Calculated properties

Ag$_2$CuPS$_4$ (I$\bar{4}$) | DFT (PBEsol) | θ$_D$ from the mean sound velocity: 220.8 K
Al$_4$NP$_3$ (R3m), Si incorporated on the P sublattice (site 3 of 3), 1-in-12 replacement | PET-OMat-S (machine-learned potential) | substitution energy: 2.48 eV
(100) MnBiS$_2$Br surface (C2/m), 6.2 Å thick | HSE06 hybrid DFT (remark: not the ground state) | E$_{vac}$ − E$_{VBM}$: 4.98 eV
(100) InRhO$_3$ surface (Pnma), 5.4 Å thick | DFT (PBEsol) | E$_{surf}$: 1.50 J/m²
Ba$_2$AgIn$_7$ (C222), Zn incorporated on the In sublattice (site 1 of 5), 1-in-21 replacement | r2SCAN meta-GGA | density of states within about 0.4 eV of the Fermi energy: 0.372 states/eV per atom
Ti3InN (Cmmm), As substituting for N, 1 in 6 | r2SCAN meta-GGA | lattice constant a: 8.634 Å | lattice parameter b: 11.69 Å | unit-cell parameter c: 3.174 Å | ⟨d⟩ from the doped site to its 6 NNs: 2.391 Å | change in average atomic volume: 4.851 %
(100) Co$_5$Pd$_2$ surface (C2/m), 8.4 Å thick | HSE06 hybrid DFT (remark: doubtful: it includes the strain energy of another functional's geometry) | E$_{surf}$: 1.55 J/m²
Ag2HgSiS4 (Pmn21), Zn substituting for Hg, 1 in 4 | SevenNet-0+D3(BJ) (machine-learned potential) | substitution energy: -1.17 eV